DFT results

Crystal & Case & Functional & Remark & E$_{seg}$ at the most stable segregation site, relative to a substitutional site in bulk IrAl (negative if bound) [eV] \\
\hline
substitutional P on the Ir site at the Σ3 (112)[1$\bar{1}$0] symmetric tilt grain boundary of CsCl-type IrAl & one solute atom per 0.88 nm² & DFT-r2SCAN & not checked against measurements & -1.06 \\